Calculated properties

DFT-PBEsol gives MgTiRu2 in P4/mmm a bulk modulus B of 164 GPa.
DFT-PBEsol gives ZrNbCB in P4/mmm, tetragonal a bulk modulus B of 237 GPa.
PET-OMat-S+D3(BJ) (machine-learned potential) gives ordered K₀.₅Na₀.₅PbBr₃ in R3, rhombohedral a bulk modulus B of 20 GPa.
DFT-PBEsol predicts that BaSrNBr in R3m, rhombohedral has a bulk modulus B of 46 GPa.
SevenNet-l3i5 (machine-learned potential) predicts that Sr₂CuAgF₈ (strontium copper silver fluoride) in Fmmm, orthorhombic has a bulk modulus B of 57 GPa.
DFT-PBEsol predicts that Na5LiTePo2 in Imm2 has a bulk modulus B of 19 GPa.
DFT-PBEsol predicts that CrGe₄ (chromium germanide) in Im-3m, cubic has a bulk modulus B of 93 GPa.
DFT (r2SCAN) gives MoSi (molybdenum silicide) in P4/nmm, tetragonal a bulk modulus B of 233 GPa.
DFT-PBEsol gives Fr₂Ga₂P₂O in C2/m, monoclinic a bulk modulus B of 32 GPa.
vdW-DF predicts that MgCdC2N4 in R-3m (1 + 1 superlattice) has a bulk modulus B of 87 GPa.
hybrid DFT (HSE06) predicts that NbCoCu₄ intermetallic in F-43m, cubic has a bulk modulus B of 179 GPa.
DFT-PBEsol gives W2CoRh in Pmm2 a bulk modulus B of 311 GPa.
PET-MAD-S 1.6 (machine-learned potential) predicts that ordered K₀.₅Na₀.₅SnBi in P4mm, tetragonal has a bulk modulus B of 18 GPa.
DFT-PBEsol gives ordered Cs₀.₅RbK₀.₅AuBi in Pm, monoclinic a bulk modulus B of 14 GPa.
DFT-PBEsol gives Ca2LuWO6 in C2/m a bulk modulus B of 160 GPa.
MACE-MPA-0 (machine-learned potential) gives MgYCuAsP in Cm, monoclinic a bulk modulus B of 65 GPa.
vdW-DF3-opt2 predicts that InGaS3 in P63/mmc has a bulk modulus B of 75 GPa.
HSEsol predicts that TiTa₂Si₂C₅ in P3m1, trigonal has a bulk modulus B of 220 GPa.
DFT-PBEsol gives ordered Ta₀.₅Nb₀.₅Mo in F-43m, cubic a bulk modulus B of 240 GPa.
PET-OMat-S (machine-learned potential) predicts that Cd₅ZnTe₂S₂Se₂ in Cm, monoclinic has a bulk modulus B of 44 GPa.
MACE-MPA-0 (machine-learned potential) gives Ta2Nb4C3N3 in P3m1 a bulk modulus B of 320 GPa.
DFT-PBEsol gives ordered RbAl₀.₅Ga₀.₅Si₀.₅Ge₀.₅ in Cm, monoclinic a bulk modulus B of 32 GPa.
DFT-PBEsol predicts that Rb₂NaTeH in P4/mmm, tetragonal has a bulk modulus B of 17 GPa.
PET-OMAD-S (machine-learned potential) gives SnGe₄Pb in P3m1, trigonal a bulk modulus B of 48 GPa.
SevenNet-l3i5 (machine-learned potential) gives Cs₂N₃I in P4/mbm, tetragonal a bulk modulus B of 14 GPa.
SevenNet-l3i5 (machine-learned potential) predicts that YScRhNi intermetallic in F-43m, cubic has a bulk modulus B of 111 GPa.
DFT-PBEsol predicts that Sc2Rh2Zn in Immm has a bulk modulus B of 134 GPa.
DFT-PBEsol gives HfTi₃CN₃ in Pm-3m, cubic a bulk modulus B of 289 GPa.
WC predicts that AgGaGeSe4 in I-4 has a bulk modulus B of 37 GPa.
PET-MAD-S 1.6 (machine-learned potential) gives InHf2Ti in P4/mmm a bulk modulus B of 94 GPa.
Hartree-Fock gives Bi₂ScAlO₆ (bismuth scandium aluminum oxide) in R3, rhombohedral (remark: doubtful) a bulk modulus B of 102 GPa.
PET-OMat-S+D3(BJ) (machine-learned potential) predicts that ordered LaPtI₀.₂₅Br₀.₇₅ in Cm, monoclinic has a bulk modulus B of 29 GPa.